{"compound": "MnIrCoNi5", "space_group": "Pmmm", "method": "SevenNet-0 (machine-learned potential)", "lowest zone-center optical phonon frequency (negative if imaginary) [1/cm]": 87.67}
{"compound": "ordered MgSe0.25Te0.75", "space_group": "P-4m2", "system": "(100) in-plane biaxial strain of -0.75%", "method": "MACE-MPA-0 (machine-learned potential)", "lowest zone-center optical phonon frequency (negative if imaginary) [1/cm]": 43.58}
{"compound": "antifluorite lithium oxide", "system": "(110) in-plane biaxial strain of +2.4%", "method": "r²SCAN", "remark": "doubtful", "lowest zone-center optical phonon frequency (negative if imaginary) [1/cm]": 442.6}
{"compound": "Ga5AlAs6", "space_group": "Cm", "method": "GFN1-xTB (tight binding)", "lowest zone-center optical phonon frequency (negative if imaginary) [1/cm]": 45.29}
{"compound": "Cd3MgS2Se2", "space_group": "Cmm2", "method": "GGA-PBEsol", "lowest zone-center optical phonon frequency (negative if imaginary) [1/cm]": 44.41}
{"compound": "ordered Ti0.5Zr0.5O2", "space_group": "P-4m2", "method": "GGA-PBE", "lowest zone-center optical phonon frequency (negative if imaginary) [1/cm]": -141.9, "average high-frequency dielectric constant": 6.845, "long-wavelength refractive index n_∞ averaged over polarisation directions": 2.616, "birefringence (n_e − n_o)": -0.349, "lab value": "Ti0.5Zr0.5O2 (Pbcn): refractive index = 2.2 (film, at 500 nm)"}
{"compound": "HfSnO4", "space_group": "Cmmm", "system": "at a pressure of 5 GPa", "method": "GGA-PBEsol", "lowest zone-center optical phonon frequency (negative if imaginary) [1/cm]": 97.92, "average high-frequency dielectric constant": 4.471}
{"compound": "GeBiSbTe4", "space_group": "I-4m2", "method": "MACE-MPA-0 (machine-learned potential)", "lowest zone-center optical phonon frequency (negative if imaginary) [1/cm]": -85.77}
{"compound": "MgCoAu", "space_group": "Amm2", "method": "SevenNet-0 (machine-learned potential)", "lowest zone-center optical phonon frequency (negative if imaginary) [1/cm]": 72.89}
{"compound": "Nb2CAs MAX phase", "space_group": "P6_3/mmc", "method": "GGA-PBEsol", "lowest zone-center optical phonon frequency (negative if imaginary) [1/cm]": 114.9}
{"compound": "cubic perovskite lead metastannate", "space_group": "Pm-3m", "method": "CHGNet 0.3.0 (machine-learned potential)", "lowest zone-center optical phonon frequency (negative if imaginary) [1/cm]": -174.7}
{"compound": "SiGe", "space_group": "P-3m1", "system": "+2.4% biaxial strain in the (11-20) plane", "method": "r²SCAN", "lowest zone-center optical phonon frequency (negative if imaginary) [1/cm]": 88.82}
{"compound": "Mg5ZnSe6", "space_group": "Cmmm", "method": "GGA-PBE", "lowest zone-center optical phonon frequency (negative if imaginary) [1/cm]": -36.85}
{"compound": "WMoS2Se2", "system": "two-dimensional structure", "method": "GGA-PBEsol", "lowest zone-center optical phonon frequency (negative if imaginary) [1/cm]": 116.5}
{"compound": "lutetium fluoride", "space_group": "P-3m1", "method": "PBE+D3", "lowest zone-center optical phonon frequency (negative if imaginary) [1/cm]": 130.1}
{"compound": "Ge2PBr", "system": "two-dimensional structure, both in-plane lattice constants changed by -1%", "method": "GGA-PBEsol", "lowest zone-center optical phonon frequency (negative if imaginary) [1/cm]": 43.69}